| Formula | Symmetry | Method | Minimum optical phonon frequency ω_min at the Γ point (imaginary modes negative) [cm^-1] |
|---|---|---|---|
| Li4CaCdSn2 | R-3m | SevenNet-0 (machine-learned potential) | -31.51 |